Simulation summary

Formula & Space group & System & Method & Result & observed \\
\hline
MgCoNiGa & P4/nmm & - & r2SCAN meta-GGA & net spin moment 0.00 Bohr magnetons per atom & - \\
Ba4Ac2GeTe5 & P-3m1 & - & r2SCAN+rVV10 & volume 40.6 Å³/atom & - \\
Cd3FeSe4 & P-4m2 & - & r2SCAN meta-GGA & volumetric mass density 5.40 g/cm^3; formation energy with respect to competing phases 45 meV atom⁻¹; E_coh per atom 2.88 eV per atom & - \\
RuSi3C2 & P-4m2 & - & r2SCAN meta-GGA & volume 11.2 Å³/atom & - \\
Li2IrH7 & P-42m & - & r2SCAN+D4 & formation energy from the elements -0.34 eV per atom & - \\
LuHfTaO6 & Cc & - & HSE06 hybrid DFT & volume 11.6 Å³/atom & - \\
BaNi4O8 & R-3m & - & r2SCAN+U & net spin moment 0.00 Bohr magnetons per atom & - \\
MnPtSi & Pnma & no spin & r2SCAN meta-GGA & volume 12.6 Å³/atom & - \\
LaOsN3 & R-3c & - & r2SCAN meta-GGA & formation energy from the elements -0.53 eV per atom & - \\
PaTaO5 & Pma2 & - & GGA-PBEsol & volume 14.2 Å³/atom & - \\
KBaFe2O6 & P4/mmm & - & r2SCAN meta-GGA & volumetric mass density 5.51 g/cm^3; E_coh per atom 4.67 eV per atom; density of states at the Fermi energy 0.299 per eV per atom & - \\
HgZn2F6 & Pmn21 & - & HSE06 hybrid DFT & calculated band-gap energy 3.17 eV & - \\
NbFeAs & Pnma & - & GGA-PBE & volume 14.1 Å³/atom & - \\
FeVO3 & R3c & - & r2SCAN+U & net spin moment 0.00 Bohr magnetons per atom & FeVO3 (phase not stated): saturation moment per atom = 0.03 μB (4.2 K, at 11 kG, weak net moment, vibrating coil magnetometer) \\
Cs4AgHgO4 & Cmmm & - & r2SCAN meta-GGA & volume 27.7 Å³/atom & - \\
TiMn2As & Cmcm & - & r2SCAN meta-GGA & volume 14.2 Å³/atom & - \\